[DFT (PBEsol)] Cs2TeO4 in I4/mmm: bulk modulus = 39 GPa
[DFT (PBEsol)] K2SnCd2Te4 in C2/m: bulk modulus = 21 GPa
[DFT (PBEsol)] GeSi4C in Cm: bulk modulus = 112 GPa
[HSEsol] InNi2Zn in P4/mmm: bulk modulus = 155 GPa